First-principles data

Compound & Space group & Method & Formation energy from the elements [eV atom⁻¹] \\
\hline
Cu3VO4 & I-42m & DFT-HSE06 & -1.28 \\